Calculated properties

r2SCAN predicts that the Mn-Pd-Cu compound Mn2Pd5Cu (I4/mmm) has a cell volume per atom of 14.4 A^3/atom.
r2SCAN gives the Ag-Au-In compound Ag3Au2In2 (C2/m) an average Bader charge of Ag of 0.04 e, an average Bader charge of Au of -0.61 e and an average Bader charge of In of 0.55 e.
r²SCAN+rVV10 gives Sr4SiAt4 (C2/m) an electric field gradient (EFG) Vzz at silicon nuclei of 0.65 ×10²¹ V/m² and an EFG asymmetry (Si) of 0.90.
r²SCAN+rVV10 gives Ba6RhP2Cl3 (C2/m) a number of electrons in occupied 3p states per Cl atom of 5.8 and a centroid of the occupied Cl 3p PDOS (E_VBM = 0) of -4.58 eV.
r²SCAN with spin–orbit coupling predicts that HfZrCoNi (F-43m) has a μ_orb of Hf (spins ∥ a) of -0.008 Bohr magnetons, a μ_orb of Zr (spins ∥ a) of -0.015 Bohr magnetons, a μ_orb of Co (spins ∥ a) of 0.059 Bohr magnetons and a μ_orb of Ni (spins ∥ a) of 0.034 Bohr magnetons.
r2SCAN gives the Mn-Ni-Pd compound MnNi2Pd6 (C2/m) a volume magnetization μ0M of 0.71 T and a spin polarization P at the Fermi energy of -54 %.
r²SCAN+rVV10 gives C12H30N8O6Pt (P-1) a conduction-band effective mass at 19° from [111] of 1.1 m0, a conduction-band effective mass at 14° from [11−1] of 2.6 m0 and a conduction-band effective mass at 13° from [1−10] of 12 m0.
r²SCAN+U gives Ba4CrNb3O12 (Im-3m) a bare Drude plasma energy of 2.31 eV, an energy of the lowest-lying plasmon of 1.44 eV, an above-plasmon transparency window width of 0.00 eV, a solar energy absorption of an opaque layer of 77 %, a T_vis of a 10 nm film of 95 % and an average imaginary part of the interband relative permittivity (800–2500 nm) of 5.4.
r2SCAN predicts that lanthanum indium telluride (La10In3Te3) (P-62m) has a nearest-neighbour La–Te distance of 3.22 Å, a nearest-neighbour spacing d(La–La) of 3.26 Å and a nearest-neighbour La–In distance of 3.27 Å.
r2SCAN gives the V-Ru-Zn compound VRu2Zn (P4/mmm) a nearest-neighbour V–Ru distance of 2.56 Å and a nearest-neighbour Ru–Zn distance of 2.61 Å.
r2SCAN predicts that potassium plutonium titanium sulfide (K3Pu2TiS6) (C2/m) has a valence band effective density of states Nv at room temperature of 4.7e+20 per cm³, a separation of the two highest valence bands in the VBM spin channel of 0.00 eV and an energy separation between the spin-up and spin-down valence-band maxima of 1.80 eV.
r2SCAN gives Ag3Al (R3) an electronic density of states at the Fermi level N(EF) of 0.16 per eV per atom.
r²SCAN+U gives Ba2FeInO6 (P4/mmm) a bare Drude plasma energy of 2.59 eV, a minimum unscreened plasma energy over polarizations of 0.95 eV, a solar energy absorption of an opaque layer of 68 %, a T_vis of a 10 nm film of 66 %, a spectral width of the indefinite-permittivity range of 0.82 eV and an average imaginary part of the interband relative permittivity (800–2500 nm) of 5.1.
r²SCAN+rVV10 gives silver hafnium sulfide (Ag3HfS4) (P-43m) a cell volume per atom of 27.6 A^3/atom.
HSE06 gives OsAl2 (I4/mmm) a theoretical Eg (direct) of 2.08 eV, a theoretical SOC-corrected band gap of 1.05 eV and a theoretical lowest direct energy gap with spin–orbit effects of 2.07 eV.
r2SCAN gives the Ta-Pd-Au compound TaPd5Au2 (I4/mmm) a mean Ta Bader volume of 12.7 Å³, a mean Pd Bader volume of 15.5 Å³ and a mean Au Bader volume of 17.8 Å³.
r²SCAN shifted to the HSE06 gap with spin–orbit coupling predicts that RbAgPb2Br6 (R3) has an index of refraction at 589 nm for light polarized perpendicular to the c-axis of 2.35 and a refractive index for 589 nm light polarised parallel to the c-axis of 2.34.
r2SCAN gives LiCoAs (P4/nmm) a bare plasma frequency ωpl of 3.16 eV, a root-mean-square Fermi velocity of 3.20 ×10⁵ m/s, an interconnect figure of merit ρλ of 17.1 ×10⁻¹⁶ Ω m², a lowest plasma frequency ωp of 2.06 eV, a ħω_p (max) of 3.59 eV and a ρλ product along the best axis of 13.1 ×10⁻¹⁶ Ω m².
r2SCAN predicts that the Y-Ni-Pd-Al compound Y2NiPdAl4 (Amm2) has a mean Y Bader volume of 16.1 Å³, a mean Ni Bader volume of 26.8 Å³, a mean Pd Bader volume of 31.8 Å³ and a mean Al Bader volume of 14.2 Å³.
r²SCAN+rVV10 predicts that TeSeO (P2_1/m) has an energy separation ΔE to the next valence band of 0.34 eV.
r2SCAN gives Ni8Ge2B3 (Pmmn) an electronic density of states at the Fermi level N(EF) of 0.24 per eV per atom.
r²SCAN+rVV10 gives Rb2KZnCl5 (I4/mcm) an average Bader charge of Rb of 0.85 e, an average Bader charge of K of 0.90 e, an average Bader charge of Zn of 1.15 e and an average Bader charge of Cl of -0.75 e.
r2SCAN predicts that sodium thallide (P6_3/mmc) has a density ρ of 6.37 g/cm^3.
r²SCAN+rVV10 predicts that Rb2IrBrCl5 (I4mm) has an average Bader charge of Rb of 0.87 e, an average Bader charge of Ir of 1.16 e, an average Bader charge of Br of -0.38 e and an average Bader charge of Cl of -0.50 e.